Computed values

| Formula | Symmetry | System | Theory | Remark | Result | experimental value |
|---|---|---|---|---|---|---|
| rhombohedral InAl16Sb15O48 | R3 | - | optB86b-vdW | - | ΔEf -2.30 eV/atom | - |
| monoclinic Zr9C4O2 | C2/m | - | DFT (r2SCAN) | - | shear modulus of elasticity 73 GPa; Young modulus 189 GPa | - |
| monoclinic BiCuO2 | P2_1/m | (001) surface | HSE06, as a correction to r2SCAN+rVV10 | - | HSE06-calculated ionization energy (IE) 5.10 eV; depth of the HSE06 conduction band edge below the vacuum level at the most stable surface 3.26 eV | - |
| PtZnBi | F-43m | - | DFT (r2SCAN) | - | shear modulus of elasticity 23 GPa; Young modulus 64 GPa | - |
| tetragonal Pd12InBi3 | P4/mmm | - | DFT (r2SCAN) | - | cell volume per atom 16.9 Å3/atom | - |
| AgMg2InTe4 | I-42m | - | DFT (r2SCAN) | - | crystallographic density Dx 4.78 g/cm3; energy relative to the most stable decomposition products 8 meV per atom; cohesive energy 2.93 eV/atom | - |
| monoclinic B16PoSe15 | Cm | - | r2SCAN+D4 | - | cell volume per atom 16.8 Å3/atom | - |
| rhombohedral Sc4CoNi2 | R-3m | - | DFT (r2SCAN) | - | maximum local magnetic moment 0.98 μ_B; magnetisation μ0M 0.00 T; absolute DOS spin polarization at EF 0.00 %; energy by which FM order is favored over the best competing order -5 meV per magnetic atom | - |
| monoclinic Sc2Ta2C3 | C2/m | (101) surface | DFT (r2SCAN) | - | work function φ 3.40 eV | - |
| monoclinic Li32Ta31WO64 | Cm | - | DFT (r2SCAN) | - | crystallographic density Dx 9.63 g/cm3; energy relative to the most stable decomposition products 26 meV per atom; cohesive energy 6.36 eV/atom | - |
| trigonal FeZrCl6 | P-31c | - | r2SCAN+rVV10 | - | ΔEf -1.79 eV/atom | - |
| rhombohedral MgSn(BO3)2 | R-3 | - | r2SCAN+rVV10 | - | hole polaron level depth (ε_pol − E_VBM) 1.90 eV; hole self-trapping energy 0.69 eV | - |
| monoclinic CeTaO4 | P21/c | - | DFT (r2SCAN) | - | ΔEf -3.49 eV/atom | - |
| monoclinic Sr2SiTe2S2 | P2_1/m | - | r2SCAN+rVV10 | - | crystallographic density Dx 4.39 g/cm3; energy relative to the most stable decomposition products -11 meV per atom; cohesive energy 4.37 eV/atom | - |
| Ca2Cu3 | Cmce | - | DFT (r2SCAN) | - | cell volume per atom 19.7 Å3/atom | - |
| Nd(OH)2Br | P21/m | - | DFT (r2SCAN) | 4f levels left out | calculated energy band gap 4.69 eV | - |
| hexagonal Ba3SrNb2O9 | P6_3/m | (10-14) surface | DFT (r2SCAN) | - | ionization potential 5.00 eV | - |
| triclinic LuV2O6 | P-1 | - | r2SCAN+U | - | cell volume per atom 11.7 Å3/atom | - |
| rhombohedral Sb4S3 | R-3m | - | r2SCAN+rVV10 | - | ΔEf -0.15 eV/atom | - |
| chalcopyrite CuAlS2 | - | - | r2SCAN, averaged at 300 K, over all directions | - | avg. mh* 1.53 m₀ | hole mass = 1.1 m_e (single crystal, heavy holes, topmost valence band V1, from exciton translation mass 1.0-1.3, exciton reflectivity analysis) |
| tetragonal LaSbOTe2 | P4/nmm | - | optB86b-vdW | - | total magnetic moment per atom 0.00 μB/atom | - |
| SrNiN | P42/mmc | - | DFT (r2SCAN) | - | ΔEf -0.64 eV/atom | - |
| tetragonal MgNiMnO4 | P4_122 | - | r2SCAN+U | - | calculated energy band gap 1.65 eV | - |
| cubic BiRhTe | P2_13 | (201) surface | r2SCAN+rVV10 | - | surface energy γ 1.18 J/m^2 | - |
| cubic Nd2Pd21As6 | Fm-3m | - | DFT (r2SCAN) | - | crystallographic density Dx 10.27 g/cm3; energy relative to the most stable decomposition products -12 meV per atom; DOS at EF 0.27 per eV per atom | - |
| Al2GeO5 | Pnnm | - | hybrid DFT (HSE06) | - | ΔEf -2.62 eV/atom | - |
| orthorhombic MnFe3In2 | Cmmm | - | DFT (r2SCAN) | - | shear modulus of elasticity 43 GPa; Young modulus 114 GPa | - |
| monoclinic Ti4NbC4N | C2/m | - | DFT (r2SCAN) | - | cell volume per atom 10.2 Å3/atom | - |
| sulvanite-type Cu3NbS4 | P-43m | - | B3LYP | - | ΔEf -0.81 eV/atom | - |
| Hf10In3Sb3 | Fmm2 | - | r2SCAN+rVV10 | - | crystallographic density Dx 12.11 g/cm3; energy relative to the most stable decomposition products -2 meV per atom; cohesive energy 5.65 eV/atom; DOS at EF 0.52 per eV per atom | - |
| rhombohedral La2N | R-3m | (10-17) surface | DFT (r2SCAN) | - | work function φ 2.44 eV | - |
| monoclinic KAsSe2 | Cc | - | DFT (r2SCAN) | - | ΔEf -0.73 eV/atom | - |